aqueous cleavage of the Si-Si bond of Si(OH)-Si across the dimer of a nine-atom cage cut from Si(100) and capped with H (a cluster model of silicon) by F⁻, 3 additional explicit H₂O, etchant at 1 mol L⁻¹, associative reaction path; PBE0-D3(BJ)/SMD//B3LYP-D4 (remark: this method missed its lab check); G$_{rel}$ of the reactant complex (RC) at 25 °C, with the infinitely separated reactants set to zero 17.1 kJ mol⁻¹; free energy of the Si–F bond-forming transition state TS1 relative to the isolated reactants at 25 °C 76.8 kJ mol⁻¹; relative Gibbs energy of intermediate 1 (adduct, 25 °C, separated reactants = 0) 32.8 kJ mol⁻¹; G$_{rel}$ of the second TS (Si–Si bond rupture, 25 °C, zero at the isolated reactants) 42.4 kJ mol⁻¹; ΔG of the second intermediate vs. separated reactants (bond broken, new group bound to the center, 25 °C) 31.1 kJ mol⁻¹; Gibbs free energy change at 25 °C from the isolated reactants to the third transition state (transfer of hydrogen) 38.3 kJ mol⁻¹
breaking of the W-O bond in a cluster model of WO$_{3}$, WO$_{2}$(OH)-OWO$_{2}$OH, on reaction with HF in the aqueous phase, 3 additional explicit waters, etchant concentration 1 mol/L, via initial coordination of the entering group to the metal; DLPNO-CCSD(T)/CBS//B3LYP-D4 plus ωB97M-V/SMD solvation (remark: this method missed its lab check; includes the metal's uptake of water; the metal may hold too few waters; forms with a further bridge, which can be much lower, were left out); G$_{rel}$ of the reactant complex (RC) at 25 °C, with the infinitely separated reactants set to zero 0.8 kJ mol⁻¹; intermediate free energy referenced to the free reactants (bond not yet broken, entering group other than water bonded to the metal, 25 °C) -46.1 kJ mol⁻¹; ΔG(isolated reactants → transition state 2) for cleavage of the W–O bond at 25 °C 13.1 kJ mol⁻¹; Gibbs free energy of the product complex relative to the separated reactants at 25 °C 7.7 kJ mol⁻¹
oxidation of the Ge–H bond in GeH$_{3}$-H by H$_{2}$O$_{2}$ in aqueous solution, 3 additional explicit water molecules, 1 M etchant, single-step oxidation; r²SCAN-D4/SMD//B3LYP-D4 (remark: this method missed its lab check); G$_{rel}$ of the reactant complex (RC) at 25 °C, with the infinitely separated reactants set to zero 26.8 kJ mol⁻¹; G$_{TS}$ − ΣG(isolated reactants) (25 °C, Ge-O and H-O formed, Ge-H and O-O cleaved, 4 H transferred) 92.2 kJ mol⁻¹; Gibbs free energy of the product complex relative to the separated reactants at 25 °C -341.0 kJ mol⁻¹
B-O bond cleavage in B(OH)$_{2}$-OSi(OH)$_{3}$ (a borosilicate glass cluster model) by H$_{3}$PO$_{4}$ with H$_{3}$O⁺ in aqueous solution, 3 extra explicit H2O, [preassociated etchant] = 1 M, associative mechanism; PBE0-D3(BJ)/SMD//B3LYP-D4 (remark: this method missed its lab check); G$_{rel}$ of the reactant complex (RC) at 25 °C, with the infinitely separated reactants set to zero 6.7 kJ mol⁻¹; free energy of the B–O bond-forming transition state TS1 relative to the isolated reactants at 25 °C 42.8 kJ mol⁻¹; relative Gibbs energy of intermediate 1 (adduct, 25 °C, separated reactants = 0) 27.0 kJ mol⁻¹; ΔG(IM2) relative to isolated reactants (adduct, T = 25 °C) 50.0 kJ mol⁻¹; Gibbs free energy of the product complex relative to the separated reactants at 25 °C 25.7 kJ mol⁻¹
the aqueous cleavage of the Ge-O bond of Ge(OH)3-OSiH3 (a cluster model of SiGe's oxide) by HF with H3O⁺, 3 further explicit waters, etchant at 1 mol/L, its parts already together, associative path; ωB97M-V/C-PCM//B3LYP-D4 (remark: this method missed its lab check); G$_{rel}$ of the reactant complex (RC) at 25 °C, with the infinitely separated reactants set to zero 35.9 kJ mol⁻¹; G(TS1) − G(separated reactants) for Ge–F bond formation with H transfer at 25 °C 44.2 kJ mol⁻¹; relative Gibbs energy of intermediate 1 (adduct, 25 °C, separated reactants = 0) 40.1 kJ mol⁻¹; ΔG(IM2) relative to isolated reactants (adduct, T = 25 °C) 22.7 kJ mol⁻¹; ΔG(TS3, Ge–O cleavage) vs. separated reactants at 25 °C 24.1 kJ mol⁻¹; Gibbs free energy of the product complex relative to the separated reactants at 25 °C 31.8 kJ mol⁻¹
cleavage of the Si–C bond in Si(OH)$_{3}$-CH$_{2}$SiH$_{3}$ (model cluster for SiC or SiCO) by aqueous OH⁻, 6 additional explicit H₂O, etchant at 1 mol L⁻¹, associative reaction path; ωB97M-V/SMD//B3LYP-D4 (remark: this method missed its lab check); G$_{rel}$ of the reactant complex (RC) at 25 °C, with the infinitely separated reactants set to zero -18.5 kJ mol⁻¹; free energy of the Si–O bond-forming transition state TS1 relative to the isolated reactants at 25 °C 43.6 kJ mol⁻¹; G(adduct intermediate) − G(separated reactants) at 25 °C 25.4 kJ mol⁻¹; Gibbs free energy of TS2 (Si–C bond cleavage with H transfer) relative to the separated reactants at 25 °C 92.1 kJ mol⁻¹; Gibbs free energy of the product complex relative to the separated reactants at 25 °C -91.5 kJ mol⁻¹
aqueous cleavage of the Si-H bond of Si(SiH3)3-H (a cluster model of silicon) by F⁻ with NH4⁺, 3 extra explicit H2O, [preassociated etchant] = 1 M, associative mechanism; PBE0-D3(BJ)/SMD//B3LYP-D4 (remark: this method missed its lab check); G$_{rel}$ of the reactant complex (RC) at 25 °C, with the infinitely separated reactants set to zero 30.2 kJ mol⁻¹; free energy of the Si–F bond-forming transition state TS1 relative to the isolated reactants at 25 °C 74.4 kJ mol⁻¹; G(adduct intermediate) − G(separated reactants) at 25 °C 65.3 kJ mol⁻¹; free energy of the Si–H cleavage/H-transfer transition state TS2 at 25 °C relative to the reactants at infinite separation 97.4 kJ mol⁻¹; Gibbs free energy of the product complex relative to the separated reactants at 25 °C 22.9 kJ mol⁻¹
cleavage of the Sn–O bond in the tin-oxo resist model cluster Sn(OH)$_{3}$-OSn(OH)$_{2}$CH$_{3}$ by aqueous H$_{3}$PO$_{4}$, 3 additional explicit waters, etchant concentration 1 mol/L, via initial coordination of the entering group to the metal; ωB97M-V/SMD//B3LYP-D4 (remark: this method missed its lab check; includes the metal's uptake of water; the metal may hold too few waters; forms with a further bridge, which can be much lower, were left out); G$_{rel}$ of the reactant complex (RC) at 25 °C, with the infinitely separated reactants set to zero -35.2 kJ mol⁻¹; free energy of the Sn–O bond-forming transition state TS1 relative to the isolated reactants at 25 °C -27.8 kJ mol⁻¹; intermediate free energy referenced to the free reactants (bond not yet broken, entering group other than water bonded to the metal, 25 °C) -87.1 kJ mol⁻¹; Gibbs free energy of the product complex relative to the separated reactants at 25 °C -34.9 kJ mol⁻¹